First-principles data

(001) surface of monoclinic HfO2, bare and reconstructed, recoil ejection of O from the surface, 13.89 eV O recoil perpendicular to and away from the surface, site 2.13 Å below the outermost atom, 4 O–Hf surface bonds, cell area 1.06 nm², 0 K, one run by r²SCAN molecular dynamics → force pulling the O back (at 39.92 fs) 2.20 eV/Å, force pulling the O back (at 50.64 fs) 1.27 eV/Å, force pulling the O back (at 63.73 fs) 0.68 eV/Å, force pulling the O back (at 79.03 fs) 0.30 eV/Å